* polar orthorhombic (Pca21) Hf0.75Zr0.25O2 with Sr on 6.25% of the cation sites and compensating vacancies on 3.12% of the O sites, stress-free, one quasi-random Hf23Zr7Sr2O62 cell, uniform polarization reversal with the polar and spacer layers swapping roles: r2SCAN+rVV10 (remark: not checked against measurements) total energy change on polarization reversal with the dopant configuration frozen 56.6 meV per formula unit, half the switched polarization along c 45.9 μC/cm2
* Hf0.5Zr0.5O2:Si (polar orthorhombic, Pca2_1) with Si on 3.12% of cation sites and 3.12% of O sites vacant, the vacancies uncompensated, unstressed, a single quasi-random Zr16Hf15SiO62 supercell, uniform P reversal in which polar and spacer layers trade places: r²SCAN (remark: not checked against measurements) total energy change on polarization reversal with the dopant configuration frozen 19.1 meV per formula unit, half the switched polarization along c 50.3 μC/cm2
* Hf0.5Zr0.5O2 (polar orthorhombic, No. 29) doped with La and P on 6.25% and 6.25% of the cation sites respectively, zero stress, single Hf14Zr14La2P2O64 SQS, homogeneous polarization switching via the tetragonal phase: LDA (remark: not checked against measurements; the polar phase is strongly distorted; a more distorted form of the stress-free polar phase is lower) total energy change on polarization reversal with the dopant configuration frozen -7.6 meV per formula unit, half the switched polarization along c 36.3 μC/cm2
* polar orthorhombic (Pca21) HfO2 with Al on 12.5% of the cation sites and compensating vacancies on 3.12% of the O sites, (111) thin film, in-plane biaxial strain 0%, one Hf28Al4O62 quasirandom supercell, homogeneous ferroelectric switching along the polar/spacer layer-exchange path: r²SCAN (remark: not checked against measurements; a more distorted form of the stress-free polar phase is lower) total energy change on polarization reversal with the dopant configuration frozen -23.5 meV per formula unit, half the switched polarization along c 30.0 μC/cm2